When Al1 As5 Ga2 In2 (space group I-4m2) is calculated with HISS, the mean atomic volume is 24.5 A^3/atom.

We ran SCAN on Ag1 Mg2 Ni1 (space group Fm-3m) and found that its mean atomic volume is 15.4 A^3/atom.